argutite (GeO2), Se substituting for Ge, 1 out of 16; MS1 (remark: doubtful: it includes the strain energy of another functional's geometry); ΔE_sub: 4.73 eV
Pb4SSe2Te (space group P2/m); hybrid DFT (HSE06); calculated largest energy gap near the Fermi level: 0.612 eV; calculated energy gap between occupied and unoccupied states: 0.612 eV
V2GaC (space group P63/mmc), Hg substituting for Ga, 1 in 8; DFT (r2SCAN); D(E) averaged from about 0.4 eV below to about 0.4 eV above E_F: 0.576 states/eV per atom
HfAgZn (space group P-62m), (10-10) surface, 20.1 Å film; DFT (PBEsol); mean NN distance: 2.748 Å; film thickness measured between the outermost atomic centers: 18.69 Å; minimum interatomic distance: 2.639 Å
Pb2GeBr6 (space group P-31m); r²SCAN+rVV10; average volume per atom: 33.3 A^3/atom
Ti3MoGa2 intermetallic (space group Cmmm), (100) slab, film 6.4 angstroms in thickness; DFT (r2SCAN); E_vac − E_F: 4.57 eV
YMnNiGe2 (yttrium manganese nickel germanide) (space group I-4m2), (100) slab, film 8.0 angstroms in thickness; DFT (r2SCAN); D(E) averaged from about 0.2 eV below to about 0.2 eV above E_F: 0.504 states/eV per atom; near-E_F spin polarization: 36.81 %; maximum site-projected spin moment: 4.015 μ_B
Ru2Co (space group P-3m1); HISS; magnetization M: 1.09 μ_B/atom
Cd3AsCl2Br (space group Pm), Te substituting for Cl (2-fold site), 1 out of 8; r²SCAN+D3(BJ)-ATM; calculated largest energy gap near the Fermi level: 1.136 eV; calculated energy gap between occupied and unoccupied states: 0.070 eV
Zn3Al5 intermetallic (space group R-3m); DFT (PBEsol); D(E) averaged from about 0.4 eV below to about 0.4 eV above E_F: 0.362 states/eV per atom; highest Gamma-point phonon wavenumber of the calculated cell: 361.5 cm⁻¹
CuSiO3 (space group Pmma), P substituting for Si, 12.5% P-doped; rev-vdW-DF2 (remark: not the ground state); total magnetic moment per cell: 7 μ_B; maximum site-projected spin moment: 0.600 μ_B
CaVGe3 (calcium vanadium germanide) (space group P6_3/mmc), (11-20) slab, film 9.2 angstroms in thickness; DFT (r2SCAN) (remark: doubtful: the cells may be in different spin or electronic states, so their differences needn't come from the stated change); surface energy γ: 1.21 J/m2